Computed values

1. CdIr2La2 (space group C2/c, no. 15): HSE06, intrinsic part, bands filled at 300 K spin Hall conductivity in HSE06 154 ħ/e S/cm, spin Hall conductivity in HSE06 with the spin along its own flow 124 ħ/e S/cm